formula & space group & system & theory & remark & result \\
\hline
CuAg2In & I4/mmm & - & DFT-PBEsol & - & density of states within about 0.2 eV of the Fermi level 0.299 states/eV per atom; mean Fermi velocity 11.80 10⁵ m/s; elastic constant C11 119.0 GPa; elastic constant C12 120.4 GPa; elastic constant C13 101.7 GPa; elastic constant C33 130.7 GPa \\
CN & No. 58 & -3% biaxial strain in the (010) plane & DFT-PBEsol & - & lowest optical phonon at the zone centre (negative if imaginary) 341.5 cm⁻¹ \\
RbLiZnSe$_2$ & No. 119 & - & PET-OMAD-S+D3(BJ) (machine-learned potential) & - & bulk modulus 34 GPa \\
Cs$_2$Fe$_4$Se$_3$S & No. 38 & - & DFT-PBEsol & - & energy of formation -0.6 eV/atom \\
Sc$_2$SbAsO$_6$ & No. 160 & -1.6% biaxial strain in the (10-10) plane & hybrid DFT (HSE06) & - & computed smallest direct gap 5.196 eV; energy relative to the unstrained cell 3.170 meV/atom; mean in-plane stress, positive in tension -2.176 GPa \\
Ca$_2$MgAu & No. 65 & - & AM05 & - & computed band gap 0.0 eV \\
Ba$_5$Se$_4$Te & No. 87 & - & hybrid DFT (HSE06) & - & energy of formation -2.2 eV/atom \\
Ag$_3$As$_{11}$ & No. 8 & +2% biaxial strain in the (001) plane, other dimensions held & DFT-PBEsol & without LO-TO splitting & top optical phonon 261 cm-1 \\